Calculated properties

compound & symmetry & theory & remark & result & experimental value \\
\hline
γ-copper pyrovanadate & - & r2SCAN and HSE06 & - & high-frequency relative permittivity 4.45; ionic dielectric constant ε_ion 5.71; refractive index 2.11; optical anisotropy Δn 0.145; sub-bandgap reflectance 0.127; α_e 17.0 Å³ per formula unit & Cu2V2O7 (β, C2/c): refractive index = 2.055 (at 589 nm) \\
Tm2Mn2O7 & Fd-3m & HSE06 & - & high-frequency relative permittivity 6.08; refractive index 2.47; optical anisotropy Δn 0.000; sub-bandgap reflectance 0.179; α_e 17.7 Å³ per formula unit & - \\
Ni5O6 & C2/m & r2SCAN+U and HSE06 & - & high-frequency relative permittivity 6.57; ionic dielectric constant ε_ion 5.44; refractive index 2.56; optical anisotropy Δn 0.347; sub-bandgap reflectance 0.192; α_e 16.4 Å³ per formula unit & - \\
Ba3In(BO3)3 & R-3 & r2SCAN & - & high-frequency relative permittivity 3.24; ionic dielectric constant ε_ion 7.25; refractive index 1.80; optical anisotropy Δn 0.017; sub-bandgap reflectance 0.082; α_e 22.6 Å³ per formula unit & - \\
YNb3(PO4)6 & R3 & r2SCAN & - & high-frequency relative permittivity 3.23; ionic dielectric constant ε_ion 7.68; refractive index 1.80; optical anisotropy Δn 0.038; sub-bandgap reflectance 0.081; α_e 50.7 Å³ per formula unit & - \\
GdBi2O4Cl & P4/mmm & r2SCAN and PBEsol & - & high-frequency relative permittivity 5.76; ionic dielectric constant ε_ion 21.1; refractive index 2.40; optical anisotropy Δn 0.153; sub-bandgap reflectance 0.170; α_e 19.9 Å³ per formula unit & - \\
MnC6H2O4N2·2H2O & P-1 & r2SCAN+rVV10 and HSE06 & - & high-frequency relative permittivity 2.85; ionic dielectric constant ε_ion 1.93; refractive index 1.69; optical anisotropy Δn 0.373; sub-bandgap reflectance 0.065; α_e 17.9 Å³ per formula unit & - \\
Ag2Al2TeS3 & C2 & HSE06 & - & high-frequency relative permittivity 5.61; refractive index 2.37; optical anisotropy Δn 0.082; sub-bandgap reflectance 0.165; α_e 27.0 Å³ per formula unit & - \\
Sc2VO4(AsO4) & I-4m2 & HSE06 & - & high-frequency relative permittivity 3.95; refractive index 1.99; optical anisotropy Δn 0.169; sub-bandgap reflectance 0.109; α_e 16.5 Å³ per formula unit & - \\
Mg3CdO4 & Pmn21 & HSE06 & - & high-frequency relative permittivity 3.11; refractive index 1.76; optical anisotropy Δn 0.032; sub-bandgap reflectance 0.076; α_e 10.1 Å³ per formula unit & - \\
Ca3MnN4 & Pnma & HSE06 & - & high-frequency relative permittivity 7.00; refractive index 2.65; optical anisotropy Δn 0.429; sub-bandgap reflectance 0.204; α_e 17.0 Å³ per formula unit & - \\
PbBeF4 (lead fluoroberyllate) & Pnma & r2SCAN and r2SCAN+rVV10 & has imaginary modes & high-frequency relative permittivity 2.58; refractive index 1.61; optical anisotropy Δn 0.016; sub-bandgap reflectance 0.054; α_e 6.72 Å³ per formula unit; frequency of the highest polar LO mode 965 cm^-1 & PbBeF4 (phase not stated): refractive index = 1.612 (at 589 nm, least principal value) \\
double perovskite barium magnesium tungstate & Fm-3m & r2SCAN & - & high-frequency relative permittivity 4.22; ionic dielectric constant ε_ion 16.5; refractive index 2.06; optical anisotropy Δn 0.000; sub-bandgap reflectance 0.119; α_e 16.5 Å³ per formula unit & - \\
Cs2LiVO4 & Cmc2_1 & HSE06 & - & high-frequency relative permittivity 2.87; refractive index 1.70; optical anisotropy Δn 0.019; sub-bandgap reflectance 0.067; α_e 13.9 Å³ per formula unit & - \\
BaBiO2F & P2_1/m & HSE06 & - & high-frequency relative permittivity 3.19; refractive index 1.78; optical anisotropy Δn 0.202; sub-bandgap reflectance 0.079; α_e 11.0 Å³ per formula unit & - \\
paraelectric antimony sulfoiodide & - & HSE06 & - & high-frequency relative permittivity 8.68; refractive index 2.95; optical anisotropy Δn 0.934; sub-bandgap reflectance 0.243; α_e 15.5 Å³ per formula unit & SbSI (phase not stated): electronic permittivity = 10 (along c, 295 K), refractive index = 3.2 (middle principal value) \\